First-principles data

TiNb2MoN4 (No. 10) by DFT (PBEsol) => unit cell dimension a 4.962 Å, b-axis lattice constant 2.883 Å, c 5.670 Å